Computed values

Task: estimate the HSEsol+SOC result for Au<sub>2</sub>Ga<sub>2</sub>Sr (space group P4/nmm).
Answer: electronic DOS in a window of about ±0.2 eV centered on the Fermi energy 0.351 states/eV per atom

Q: What does PBEsol+D3(BJ) give for AsGa<sub>6</sub>P<sub>4</sub>Sb (space group C222)?
A: The directional harmonic mean hole mass ⟨1/m<sub>h</sub>*⟩⁻¹ is 0.146 m_e.

Task: estimate the r²SCAN result for BiGeSe<sub>2</sub>Y<sub>4</sub> (space group Imma) ((001) plane strained biaxially by -3%).
Answer: electronic DOS in a window of about ±0.4 eV centered on the Fermi energy 0.259 states/eV per atom, strain-induced change in total energy 29.70 meV/atom and mean biaxial stress (tension positive) -6.411 GPa

Q: What does HISS give for Bi<sub>2</sub>Hf<sub>6</sub>Sn (space group P-62m) (uniaxial ε_[0001] = +3%, ε<sub>⊥</sub> = 0)?
A: The calculated band-gap energy is 0.00 eV.